Calculated properties

Na₂YBiTe₄ (sodium yttrium bismuth telluride) [P2/m] by r2SCAN+D3(BJ)-ATM -> volume 32 Å³ per atom
Sc₂GaN₃ (scandium gallium nitride) [P2/m], using the Sc₂AlN₃ cell parameters by DFT-HSE06 -> computed bandgap energy 1.7 eV
NaCd₂InSe₄ (sodium cadmium indium selenide) [I4̄2m] by HLE16 -> mean electronic dielectric constant ε∞ 4.618, long-wavelength refractive index n∞ averaged over polarisation directions 2.149
Zr₂V₂CN₃ [Cmmm] by PET-OMat-S (machine-learned potential) -> softest optical mode frequency at q = 0 (negative if unstable) 150.9 cm-1
HfIn₃N₄ (hafnium indium nitride) [Pm3̄m] by MACE-MPA-0 (machine-learned potential) (remark: without LO-TO splitting) -> maximum zone-center phonon frequency (no LO-TO splitting) 400 cm-1
TiCuZn [P4mm] by DFT-r2SCAN -> electron-phonon resistivity at 300 K 25 μΩ·cm
PbMnF₆ (lead manganese fluoride) [R3̄m] by LDA+U -> magnetic moment 0.4 Bohr magnetons per atom
ZrTi₃Si₄ (zirconium titanium silicide) [Cm] by r2SCAN+D3(BJ) -> volume 15 Å³ per atom
Cs₂RbScF₆ (cesium rubidium scandium fluoride) [Fm3̄m] by DFT-r2SCAN -> computed bandgap energy 7.6 eV
monoclinic VBiO4 [C2/c] by DFT-PBEsol -> E_f -2.0 eV per atom
Mg₃HgTe₄ (magnesium mercury telluride) [P4̄3m], pressurized to 6 GPa by DFT-PBEsol -> computed minimum direct band gap 1.364 eV
MgGa2S4 [Cmcm] by DFT-PBEsol -> E_f -0.8 eV per atom
Sn3GeSe4 [Pm] by rVV10 -> softest optical mode frequency at q = 0 (negative if unstable) 24.30 cm-1
MgHgSeTe [R3m] by r2SCAN+SOC (remark: doubtful: it includes the strain energy of another functional's geometry) -> E_f -0.8 eV per atom
Al₄PAsSb₂ [R3m] by DFT-PBEsol -> computed minimum direct band gap 0.480 eV
TaAl2 [P6/mmm], on the lattice of ZrAl2 by DFT-HSE06 -> computed bandgap energy 0.0 eV